Calculated properties

Ge5Si [Pbam] was studied in r2SCANh, where its volume equals 22.7 A^3/atom.

KTlSe [P3m1] was studied in at 0 K, r2SCAN+rVV10, where its largest component of the clamped Pockels tensor equals 10.35 pm/V, its max. n³r^S equals 148.3 pm/V and its clamped n³r/ε in the optimal direction (ε parallel to the applied field) equals 14.79 pm/V.

La2BeO4 [Pnma] was studied in r2SCAN, where its static k value equals 15.3.

Within r2SCAN, FeCo2Ni [P4/mmm] is found to have a magnetic moment per atom of 1.77 Bohr magnetons per atom.

delafossite CuInO2 [R-3m] was studied in HSE06, where its computed min. direct gap equals 2.64 eV and its computed band gap with SOC equals 1.68 eV.

Ti2VC3 [P6_3/mmc] was studied in PBEsol, where its shear elastic modulus equals 160 GPa and its elastic modulus equals 404 GPa.

Within r2SCAN, La2Cu3Ga5 [P4mm] is found to have an electron-phonon resistivity at 300 K of 22.3 uOhm cm.

AlSiCN [P3m1] (carriers: electrons) was studied in full matrix elements in PBEsol, on HSE06's bands, where its μe from full e–ph matrix elements equals 400 cm²/(V s).

Within r2SCAN, BaCu2O4 [I4_1/a] is found to have a volume of 13.3 A^3/atom.

Within r2SCAN, against HSE06's band edges, N vacancy in CaSiN2 [P212121] is found to have a donor ionisation energy (EC − ED) of 1.93 eV, an energy of the defect's acceptor level (E_VBM = 0) of 3.74 eV and a deepest defect transition level, from the nearer of the VBM and CBM of 1.93 eV.

Within Boltzmann equation in PET-MAD, on a structure that the potential relaxed and DFT didn't, ZnSnN2 (zinc tin nitride) [Pmc2_1] (temperature: 300) is found to have an average phonon thermal conductivity at 300 K from Boltzmann transport with an ML potential of 55.20 W/m·K, a phonon thermal conductivity in the direction of highest conductivity at 300 K from Boltzmann transport calculations with an ML potential of 61.52 W/m·K, a lattice thermal conductivity along the least conductive direction at 300 K (BTE, machine-learned potential) of 48.87 W/m·K, a MLIP-based Boltzmann-transport lattice thermal conductivity anisotropy (highest/lowest direction) at 300 K of 1.26, a directionally averaged lattice thermal conductivity κL of the isotopically pure crystal at 300 K from the phonon BTE with an ML potential of 64.22 W/m·K and a mode-averaged relative phonon linewidth ⟨Γ/ω⟩ (MLFF + BTE, 300 K) of 0.45 %.

Within PBEsol, the (10-10) surface of Tm5Pb3Ge [P63/mcm] is found to have a specific surface energy of 1.08 J m⁻².

TaW6 [R-3m] was studied in r2SCAN+D4, with independent particles, where its Im(ñ) of the film at 365 nm equals 2.86 and its n_film(365 nm) equals 3.20.

Within r2SCAN, SnSb4As3 [R3m] is found to have a current spin polarization P (majority minus minority) of 0.00 %, a lowest intraband plasma frequency over all polarization directions of 3.04 eV, a largest principal plasma frequency of 3.33 eV, a product of bulk resistivity and electron mean free path of 32.6 10⁻¹⁶ Ω m², a resistivity times electron mean free path along the axis where the product is smallest of 29.9 10⁻¹⁶ Ω m² and a resistivity times electron mean free path along the axis where the product is largest of 39.6 10⁻¹⁶ Ω m².

Within r2SCAN+U, ZrW3O8 [Pm-3m] (temperature: 300) (remark: without scattering by spins) is found to have a maximum directional κL at 300 K from the r2SCAN+U phonon Boltzmann transport equation of 22.97 W/m·K, a directionally averaged isotopically pure lattice thermal conductivity κ_lat at 300 K from the Boltzmann transport equation with r²SCAN+U of 23.16 W/m·K, a lattice thermal conductivity along the a axis at 300 K from the Boltzmann transport equation with r2SCAN+U of 22.97 W/m·K, a lattice contribution to the thermal conductivity along b at 300 K (Peierls–Boltzmann equation, r2SCAN with a Hubbard U correction) of 22.97 W/m·K and a phonon thermal conductivity in the c direction at 300 K from the BTE with r2SCAN+U force constants of 22.97 W/m·K.

Cs2CdCoO4 [I-4] was studied in r2SCAN+U, where its shear elastic modulus equals 15 GPa and its elastic modulus equals 41 GPa.